First-principles data

According to DFT-HSE06, PtWTa<sub>2</sub> (space group Ama2) (remark: doubtful: it includes the strain energy of another functional's geometry) has an enthalpy of formation of -0.34 eV per atom.
According to DFT-r2SCAN, Bi<sub>2</sub>Mg<sub>4</sub>N(100) (space group I4/mmm) (4.3 Å film) has a γ<sub>surf</sub> of 0.61 J/m^2.